Simulation summary

LDA gives the Al$_{\mathrm{Sn}}$ defect (site 4 of 4) in monoclinic ordered SnS$_{1.25}$Te$_{0.75}$ (space group Cm) (dopant: Al, 12.5%) a density of states within about 0.4 eV of the Fermi energy of 0.301 states/eV per atom.